First-principles data

Calculations on molybdenum tetraphosphide (C2/m, #12) with rSCAN yield a density of states within about 0.2 eV of the Fermi level of 0.293 states/eV per atom.